{"formula": "RhCo3", "sg": "Pm-3m", "case": "(311) surface, 5.4 Å film", "xc": "DFT-PBEsol", "WF [eV]": 4.61}
{"formula": "cubic Cs2 I6 Po1", "sg": "Fm3̄m, no. 225", "case": "(111) surface, 6.8 Å slab", "xc": "DFT (LDA)", "VBM depth below vacuum [eV]": 6.17}
{"formula": "Ca3 Cu1 Pd1", "case": "thin film exposing the (010) face, ca. 8 Å thick, in the ordered crystal's own setting, outermost Ca sites occupied by Sr", "xc": "DFT-PBEsol", "mean NN distance [Å]": 2.788, "vertical distance between the top and bottom atoms [Å]": 7.526, "distance from a substituted site to the nearest host atom in the film [Å]": 3.026}
{"formula": "tetragonal Al5 Ni2 Ti1", "sg": "I4/mmm, no. 139", "xc": "PET-OMat-S (machine-learned potential)", "Voigt–Reuss–Hill shear modulus [GPa]": 84.05, "isotropic Young's modulus in the Voigt–Reuss–Hill (VRH) scheme [GPa]": 205.7, "elastic stiffness c11 [GPa]": 239.4, "elastic stiffness c12 [GPa]": 57.13, "elastic stiffness c13 [GPa]": 76.74, "elastic stiffness c33 [GPa]": 216.1}
{"formula": "tetragonal ordered Cd₀.₄Hg₀.₄Zn₀.₂S", "sg": "I4̄m2, no. 119", "xc": "DFT (LDA)", "V/N [A^3/atom]": 23.3}
{"formula": "Au3Ag4Sn2", "sg": "C2/m", "case": "(100) surface, 8.9 Å film", "xc": "DFT-r2SCAN", "mean NN distance [Å]": 2.817, "slab thickness between the outermost nuclei [Å]": 7.999, "minimum interatomic distance [Å]": 2.802}
{"formula": "cation-ordered rock-salt Li₃NbO₄", "case": "N-on-O substitution (next to 3 Li and 3 Nb), on 1 of 16 sublattice sites", "xc": "DFT-HSE06", "lattice parameter along the a axis [Å]": 8.410, "average distance from the dopant site to its 6 nearest neighbors [Å]": 2.294, "ΔV/V (per-atom volumes) [%]": 0.902}
{"formula": "tetragonal In1 Nb1 Zr2", "sg": "P4/mmm, no. 123", "case": "(110) surface, 5.0 Å slab", "xc": "DFT-r2SCAN", "specific surface energy [J/m²]": 1.64}